Computed values

PBEsol predicts that AlBAs2 (R3m) (remark: without LO-TO splitting) has a highest phonon wavenumber at q = 0 (without LO–TO splitting) of 656 cm^-1. r2SCAN gives Bi2Sc2AlN5 (R3m) (remark: without LO-TO splitting) a highest phonon wavenumber at q = 0 (without LO–TO splitting) of 616 cm^-1. PBEsol gives OsAu5 (#65) (remark: without LO-TO splitting) a highest phonon wavenumber at q = 0 (without LO–TO splitting) of 164 cm^-1. PBEsol gives La4NiPt3Si4 (#5) (at p = 1.5 GPa) (remark: without LO-TO splitting) a highest phonon wavenumber at q = 0 (without LO–TO splitting) of 351 cm^-1.